{"formula": "gaseous Ca(thd)2", "case": "thd: 2,2,6,6-tetramethyl-3,5-heptanedionato", "xc": "PBE0-D3(BJ)", "molecular dipole moment [D]": 0.00, "HOMO level [eV]": -6.42, "calculated HOMO–LUMO gap [eV]": 5.24, "zero-point vibrational energy [kJ mol⁻¹]": 1480.2, "S°(298 K) [J/(mol K)]": 830, "harmonic wavenumber of the most intense infrared absorption [1/cm]": 1632}